Simulation summary

[PBEsol] Fe8GaGe2 (Immm) (remark: doubtful: it relaxed to a cell whose proportions differ from the given one's by over 8%; without LO-TO splitting): highest phonon wavenumber at q = 0 (without LO–TO splitting) = 304 1/cm